Calculated properties

We ran r2SCAN+rVV10 on a nonpolar o-phase (Pbcn) Hf$_{0.5}$Zr$_{0.5}$O$_{2}$ (011) film with 12 layers of metal ions and vacuum on both sides (indexed with a = 4.9 Å, b = 5.7 Å, c = 5.2 Å, alternating Hf/Zr layers, no adsorbates) (remark: not checked against measurements) and found that its mean bond length of O bound to 2 cations (at the face with the lower vacuum level) is 1.98 Å, its mean Bader charge of O bound to 2 cations (at the face with the lower vacuum level) is -1.25 e, its mean bond length of O bound to 3 cations (at the face with the lower vacuum level) is 2.07 Å and its mean Bader charge of O bound to 3 cations (at the face with the lower vacuum level) is -1.32 e.

We ran r2SCAN+rVV10 on an unsupported 6-cation-layer (001) slab cleaved from ferroelectric o-ZrO$_{2}$ (Pca21) (polar axis c, with 1 × (O²⁻ added on the positive face and O²⁻ taken off on the negative face) per 27 Å² cell, faces named by its polarization as cut) (remark: not checked against measurements; the film left that phase as it relaxed, and what it became depends on the search) and found that its mean bond length of O bound to 2 cations (at the polarization's negative face) is 2.04 Å, its mean Bader charge of O bound to 2 cations (at the polarization's negative face) is -1.28 e, its mean bond length of O bound to 3 cations (at the polarization's negative face) is 2.06 Å, its mean Bader charge of O bound to 3 cations (at the polarization's negative face) is -1.29 e, its mean bond length of O bound to 4 cations (at the polarization's negative face) is 2.25 Å and its mean Bader charge of O bound to 4 cations (at the polarization's negative face) is -1.38 e.

We ran r2SCAN+rVV10 on brookite TiO$_{2}$(100) (Pbca, free-standing slab, 8 cation layers) (9.2 x 5.4 x 5.1 Å reference cell for hkl, uncovered surfaces) (remark: not checked against measurements) and found that its mean bond length of O bound to 2 cations (at the surface) is 1.83 Å, its mean Bader charge of O bound to 2 cations (at the surface) is -1.07 e, its mean bond length of O bound to 3 cations (at the surface) is 1.95 Å and its mean Bader charge of O bound to 3 cations (at the surface) is -1.17 e.

We ran r2SCAN+rVV10 on a free-standing (001) film of 2 cation layers cut from polar orthorhombic (Pca21) HfO2 (polar axis c, with 1 × (OH⁻ added on the positive face and H⁺ added on the negative face) per 26 Å² cell) (remark: not checked against measurements) and found that its mean bond length of O bound to 2 cations (at the polarization's negative face) is 1.98 Å, its mean Bader charge of O bound to 2 cations (at the polarization's negative face) is -1.23 e, its mean bond length of O bound to 3 cations (at the polarization's negative face) is 2.13 Å, its mean Bader charge of O bound to 3 cations (at the polarization's negative face) is -1.33 e, its mean bond length of O bound to 4 cations (at the polarization's negative face) is 2.14 Å and its mean Bader charge of O bound to 4 cations (at the polarization's negative face) is -1.32 e.

When free-standing Al$_{2}$O$_{3}$(001) (θ parent phase, C2/m, thickness of 7 cation layers) (11.8 x 2.9 x 5.6 Å reference cell for hkl, uncovered surfaces) is calculated with r2SCAN+rVV10 (remark: not checked against measurements), the mean bond length of O bound to 2 cations (at the face with the higher vacuum level) is 1.66 Å, the mean Bader charge of O bound to 2 cations (at the face with the higher vacuum level) is -1.61 e, the mean bond length of O bound to 3 cations (at the face with the higher vacuum level) is 1.86 Å, the mean Bader charge of O bound to 3 cations (at the face with the higher vacuum level) is -1.66 e, the mean bond length of O bound to 4 cations (at the face with the higher vacuum level) is 1.98 Å and the mean Bader charge of O bound to 4 cations (at the face with the higher vacuum level) is -1.68 e.